## rhombohedral Cd2 O6 Si1 Sn1 in R3, rhombohedral, neutral antisite cadmium on the tin sublattice, calculated in a cell of 40 atoms
GW (G₀W₀@r2SCAN) results
calculated energy separation between the highest filled and lowest empty states: 1.500 eV

## orthorhombic Mn1 O4 W1 in Cmcm, orthorhombic, neutral tungsten interstitial, 36-site supercell, all Δμ = 0 relative to the elemental phases
MS-PBEl results
remark: not the ground state; doubtful: it includes the strain energy of another functional's geometry
E$_{form}$: 5.75 eV

## monoclinic Al2 Co1 Cu3 Ti2 in Pm, monoclinic, mercury replacing aluminum (5-fold site), on 1 of 8 sublattice sites
PBEsol results
substitution energy: 1.07 eV

## cubic In1 Pd3 in Pm$\bar{3}$m, cubic, vanadium replacing indium, on 1 of 8 sublattice sites
PBEsol results
near-Fermi-level density of states (DOS, window half-width ≈ 0.4 eV): 0.685 states/eV per atom